At the r²SCAN level, Ni4MgB4 (space group P4_2/n) shows a resistivity times mean free path along worst axis of 15.2 ×10⁻¹⁶ Ω m².

According to r²SCAN, RuTc3 (space group P6_3/mmc) has a resistivity times mean free path along worst axis of 7.03 ×10⁻¹⁶ Ω m².

According to r²SCAN+rVV10, CrNbS5 (space group P21/m) has a resistivity times mean free path along worst axis of 349 ×10⁻¹⁶ Ω m² and a spin polarisation of current of 4 %.

At the r²SCAN level, La2Ni2SbAs (space group P-6m2) shows a resistivity times mean free path along worst axis of 76.0 ×10⁻¹⁶ Ω m².